Computed values

(101) surface of α-cristobalite SiO2 with a single-silanol density of 4.9 nm⁻², C atom (in C4H11NSi; bonded to 3 H and C; one of 2 alike) of the adsorbed product of the step O-SiH2(NEt2)* + H → O-SiH(NEt2)* + H2 (earlier: SiH2(NEt2)2 binds at O-H and loses NEt2 as HNEt2), areal coverage of 0.61 per square nanometer by r2SCAN ΔSCF on r2SCAN+rVV10 geometries (remark: not checked against measurements; the product may have lower forms) → core-level C 1s binding-energy shift (relative to C bonded to 3 H and C in gaseous SiH2(NEt2)2) 0.13 eV, initial-state part of the C 1s shift (relative to C bonded to 3 H and C in gaseous SiH2(NEt2)2) 0.67 eV, final-state (screening) part of the C 1s shift (relative to C bonded to 3 H and C in gaseous SiH2(NEt2)2) -0.54 eV
isolated neutral Sc–Sb atom pair, zero of energy at infinitely separated atoms, lowest electronic state obtained by scalar-relativistic r2SCAN (remark: not checked against measurements) → pair interaction energy at an interatomic distance of 0.25 Å 10957.0 eV, pair interaction energy at an interatomic distance of 0.3 Å 7128.3 eV, pair interaction energy at an interatomic distance of 0.35 Å 4805.8 eV, pair interaction energy at an interatomic distance of 0.4 Å 3372.8 eV, pair interaction energy at an interatomic distance of 0.45 Å 2448.8 eV, pair interaction energy at an interatomic distance of 0.5 Å 1830.4 eV
P-4m2 phase of Si3Ge with aluminum substituted for 3.12% of its germanium atoms (3.8×10²⁰ dopants per cm³), ordered alloy, neutral dopants in a periodic supercell, undoped r2SCAN lattice parameters, without SOC by TASK on r2SCAN geometries (remark: not checked against measurements) → energy of the conduction valley at 0.33 of the way from Γ to Z relative to the band edge (undoped host) 0.254 eV, change on doping in the energy of the conduction valley at 0.33 of the way from Γ to Z relative to the band edge -0.012 eV
amorphous In-Ga-Zn oxide (In:Ga:Zn = 3:1:2), O atom (bonded to 2 In and 1 Ga; 3.08 Å from the defect) at an O vacancy (charge +2; the missing O was bonded to 4 In; nearest metals In at 2.0 Å, In at 2.3 Å, In at 2.4 Å, In at 2.4 Å and Ga at 3.3 Å) by r²SCAN (remark: not checked against measurements; a learned potential made the glass; includes a lasting rearrangement of the glass; without the cell's charged background, about 0.2 eV higher per unit of positive charge; with the core hole its sign may differ) → O 1s binding energy shift in the initial-state approximation, relative to the O mean in the pristine film 0.13 eV, initial-state O 1s core-level shift (CLS) from the same atom's binding energy in the pristine structure 0.04 eV
amorphous Ta2O5 with 4.7 OH/nm², reaction O-[C5H13O2Si]* + Ru(EtCp)2 → O-Ru(EtCp)* + [C5H13O2Si]EtCp (Ru(EtCp)2 = bis(ethylcyclopentadienyl)ruthenium) at a full inhibitor layer of trimethoxy(propyl)silane (bound by Si(nPr)(OMe)3 + H* → SiC5H13O2* + CH4O; 1.6 per nm²), cell footprint 1.27 nm², gas pressure set to 10 Pa by transition-state theory on rev-vdW-DF2//r2SCAN+rVV10 (remark: not checked against measurements; a higher saddle may lie on the way; from a constrained structure, not a true saddle; one patch of a glass that a learned potential made; the products lie above the transition state; the slab has a lower form; with estimated vibrations) → log10(net TOF / s⁻¹) at 150 °C, without competing reactions -43.8, log10(net TOF / s⁻¹) at 250 °C, without competing reactions -35.6, log10(net TOF / s⁻¹) at 350 °C, without competing reactions -30.1
host O atom near the interface of a-HfO2 on a-InGaZnO4, 1.8 Å into the amorphous HfO2 from interface 2, total charge +1, reaction: O-H → H on another O, sought towards the channel's middle by r²SCAN (remark: one path at one site in one model; not checked against measurements) → activation energy of the forward reaction 0.86 eV
gas-phase dissociative electron attachment e⁻ + Si(iPr)Cl2 → SiCl2 + iPr⁻ by CCSD(T)//ωB97X-D3(BJ) (remark: not checked against measurements) → Eth (thermochemical, 0 K) 1.99 eV
gas-phase ion-pair formation e⁻ + BCl3(NCMe) → BCl3⁻ + MeCN⁺ + e⁻, NCMe: acetonitrile by B2GP-PLYP-D3(BJ)//ωB97X-D3(BJ) (remark: not checked against measurements) → Eth (thermochemical, 0 K) 11.93 eV
elementary step CHOH* + * → HCO* + H* on W(110) by r2SCAN+rVV10//rev-vdW-DF2 (remark: not checked against measurements) → reaction energy with each species adsorbed separately -1.71 eV
gaseous VOF, name: fluorooxovanadium by B2GP-PLYP-D3(BJ)//ωB97X-D3(BJ) (remark: not checked against measurements; spin-contaminated) → vertical ionization energy 9.64 eV
ZnInGaO4 (space group R3m), Hf on Zn's site, ordered model, charge +2, no free-carrier scattering, 1e20 defects/cm³, averaged over directions by r2SCAN + T-matrix and Boltzmann transport (remark: this method missed its lab check on dopants that give free carriers; the defect's scattering is probably a little low; the real, disordered material conducts heat much less well; probably a little high, from the phonon mesh) → drop in κ_lat at T = 300 K 21 %, excess thermal resistivity at 300 K 11 m K/kW
Rh_6 on graphene, most stable cluster geometry obtained, surface reaction not included by rev-vdW-DF2 (remark: the same calculation in r2SCAN+rVV10 missed its lab check) → Eb = [n E_adatom/slab − E_cluster/slab − (n − 1) E_slab]/n 1.71 eV, dissociation energy for loss of one atom as an isolated adatom 2.38 eV, excess energy per atom relative to the bulk metal 2.51 eV, mean adsorption energy per atom relative to free atoms (positive = exothermic) 3.60 eV, E_4 + E_2 − EN (adsorbed clusters, N the total number of atoms) 3.44 eV, E_3 + E_3 − EN (adsorbed clusters, N the total number of atoms) 4.07 eV